Computed values

| compound | symmetry | theory | calculated bandgap [eV] |
|---|---|---|---|
| Zn<sub>2</sub>GeSe<sub>4</sub> | I-4, no. 82 | DFT-HSE06 | 2.05 |